DFT results

According to r2SCAN+rVV10, hexagonal SiC (carborundum) [P-6m2, hexagonal] (uniaxially strained by +2% along [1-100], zero transverse strain) has a strain energy per atom of 9.268 meV per atom and an applied uniaxial stress (σ > 0 for tension) of 10.51 GPa.
In the lab, Sr (Fm-3m) shows a = 6.085 Å (α, cF4) and a density of 2.64 g/cm³ (fcc). According to DFT-PBEsol, fcc strontium has a length of lattice vector a of 5.925 Å, a density of 2.798 g/cm3 and an average nearest-neighbor distance of 4.190 Å.
According to GFN1-xTB (tight binding), tetragonal ordered Si0.5Ge0.5 [I-4m2, tetragonal] (uniaxially strained by +3% along [110], zero transverse strain) has a wavenumber of the lowest-lying optical phonon at the Brillouin zone centre (negative if imaginary) of 75.61 cm⁻¹.
According to PET-OMat-S (machine-learned potential), ZrGe [Cmcm] has a formation energy from the elements of -0.59 eV atom⁻¹.
At the PET-MAD-S 1.6 (machine-learned potential) level, monoclinic ordered Sn0.5Ge2.5N4 [Pm, monoclinic] (under biaxial strain of -3.6% in the (001) plane) shows a strain energy per atom of 31.53 meV per atom and a mean in-plane normal stress in the tension-positive convention of -11.30 GPa.
According to HSE06@PBE, Al7Te10 [R32] (+1% biaxial strain in the (10-10) plane) (remark: doubtful: the k-points may have missed a band edge, or a crossing of bands) has a theoretical band gap of 2.19 eV.
At the PET-OMAD-S (machine-learned potential) level, anatase hafnium(IV) oxide (under biaxial strain of -2% in the (001) plane) shows a strain energy per atom of 9.534 meV per atom and a mean in-plane normal stress in the tension-positive convention of -5.598 GPa.
According to DFT-PBE, LiMnO2 [P-1] (-3% biaxial strain in the (001) plane) has an effective mass of electrons of 1.89 m_0.
At the DFT-PBE level, inverse Heusler Ti2CoSi (+2% equibiaxial strain in (001), other strain components zero) shows a net magnetic moment μ of 0.75 Bohr magnetons per atom.
When Mg0.4Zn0.6O (alloy, wurtzite, P63mc) is measured, the optical gap is 4.35 eV (film, 298 K, approximate, excitonic absorption edge, barrier layers, optical transmittance). According to SCAN, monoclinic ordered Mg0.4Zn0.6O [Cm, monoclinic] (-1.5% equibiaxial strain in (001), other strain components zero) has a theoretical lowest direct bandgap of 2.086 eV.
According to DFT-PBE, tetragonal LLTO (LiLaTi2O6) (remark: doubtful) has an effective mass of electrons of 0.64 m_0.
At the DFT-PBEsol level, monoclinic ordered Ge0.25Si0.75O2 [C2/m, monoclinic] (uniaxially strained by +2% along [001]) shows a maximum first-shell Ge–neighbour separation r_max of 1.918 Å and an average transverse strain of -0.590 %.
At the DFT-PBEsol level, monoclinic Li2MnO2F [Cc, monoclinic] (under biaxial strain of +2% in the (001) plane) shows a length of lattice vector a of 5.164 Å, a cell parameter along the b axis of 8.916 Å, a unit-cell parameter c of 5.033 Å, a density of 3.686 g/cm3, an average nearest-neighbor distance of 1.949 Å and a min. O–1NN distance of 1.899 Å.
According to HSE06@PBE, GeSn5N8 [F-43m] has a theoretical lowest direct bandgap of 1.459 eV.
At the PBE+D3(BJ) level, trigonal SbGaN2 [P3m1, trigonal] shows a cell volume per atom of 15.6 Å^3/atom.
At the optB88-vdW level, Hf2SSeTe2 [P3m1] (P3m1 order with 30% unlike pairs) (remark: doubtful: it includes the strain energy of another functional's geometry) shows a relative energy vs. the P3m1 ordering with 20% heteroatomic pairs of 6.703 meV per atom.